First-principles data

According to DFT-PBEsol, GaInO3 (space group R3c) (on the lattice of ScInO3) has a min. optical phonon freq. at Γ (imag. as negative) of 105.0 cm⁻¹.

According to DFT-PBEsol, Ba3SrSn4O12 (space group Pmm2) (-1.2% uniaxial strain along [100]) has an E_strain of 1.571 meV atom⁻¹ and a tension-positive uniaxial stress of -2.891 GPa.

At the DFT-PBE level, NiRhCuAl (space group F-43m) shows a mass per unit volume of 8.246 g/cc, an average nearest-neighbor distance of 2.545 Å, a lattice constant a of 5.878 Å and a ⟨d_NN⟩ (Rh site, 8-fold coordination) of 2.545 Å.

At the DFT-PBEsol level, FePd3Cu3Al (space group P-4m2) (+2.4% biaxial strain in the (001) plane) shows a volume of 13.2 Å³ per atom.

At the DFT-PBE level, HfFe2AlSb (space group P4mm) (on the lattice of HfFe2InSb) shows a near-Fermi-level density of states (DOS, window half-width ≈ 0.4 eV) of 0.729 states/eV per atom and a largest local magnetic moment (spin contribution) of 2.628 Bohr magnetons.

According to DFT-PBE, HfVO4 (space group Cmmm) has a longest Hf bond length in the first coordination shell of 2.097 Å.

According to DFT-PBE, In2GaAlO6 (space group P-6m2) has a K_0 of 175 GPa.

At the PBE0@PBE level, NaPdPSe4 (space group I4/mcm) shows a theoretical band gap E_g of 2.27 eV.

According to PBE+D3, CaCd2S3 (space group Cmmm) has a volume of 24.4 Å³ per atom.

At the PBE+U level, TaVS5 (space group I4mm) shows a near-Fermi-level density of states (DOS, window half-width ≈ 0.2 eV) of 0.554 states/eV per atom.

According to GFN1-xTB (tight binding), NbSnSi4Ge6 (space group C222) has a min. optical phonon freq. at Γ (imag. as negative) of -64.26 cm⁻¹.

At the SevenNet-0 (machine-learned potential) level, ordered In0.5Al1.5O3 (space group Cm) shows a K_0 of 154 GPa.